{"compound": "MoC", "space_group": "P3m1", "method": "PBE", "computed band-gap energy [eV]": 0.0, "experimental value": "MoC (phase not stated): band gap = 0 eV (a metal, no gap)"}
{"compound": "Ni3Pt2RuSi6", "space_group": "P4mm, No. 99", "method": "PBEsol", "density ρ [g/cm³]": 9.075, "average nearest-neighbor distance [Å]": 2.344, "length of lattice vector a [Å]": 3.235, "lattice parameter c [Å]": 14.62, "mean bond length between the Ru site and its 6 nearest neighbours [Å]": 2.488}
{"compound": "α-Li3N", "system": "+1% (0001) biaxial strain", "method": "GW (G₀W₀@PBE)", "computed min. direct gap [eV]": 1.944}
{"compound": "MoN2Zr", "space_group": "R-3m, No. 166", "method": "PBEsol", "average DOS within approximately ±0.2 eV of the Fermi level [states/eV per atom]": 0.538, "mean magnitude of the group velocity on the Fermi surface [10⁵ m/s]": 4.864}
{"compound": "Ag2NiO2", "space_group": "R-3m, No. 166", "method": "PBEsol", "remark": "doubtful: it includes the strain energy of another functional's geometry", "ΔH_f [eV atom⁻¹]": -0.4}
{"compound": "O3PbTi", "space_group": "Amm2, No. 38", "system": "+1.5% biaxial strain in (001), no Poisson relaxation", "method": "SevenNet-l3i5 (machine-learned potential)", "remark": "without LO-TO splitting", "top zone-centre optical mode [cm⁻¹]": 582, "experimental value": "unstrained O3PbTi (tetragonal, P4mm): highest zone-centre phonon = 794 cm⁻¹ (single crystal, A1(LO3) mode, Raman)"}
{"compound": "γ′-CFe4", "method": "PBEsol", "ΔH_f [eV atom⁻¹]": 0.1}
{"compound": "rock-salt ScBi", "space_group": "Fm-3m", "system": "-0.5% uniaxial strain along [111]", "method": "PBE", "volume per atom [Å³/atom]": 28}